r2SCAN ΔSCF gives a Zn atom (neighbours O at 1.89, 1.95, 1.95 and 2.27 Å; nearest metal Ga at 2.85 Å) in a-InGaZnO4 (low density, 5.24 g/cc) (defect-free, quenched sample 7) (remark: not checked against measurements; a learned potential made the glass) a Zn 2p core-level shift (CLS) from the mean Zn binding energy in the pristine film of 0.65 eV.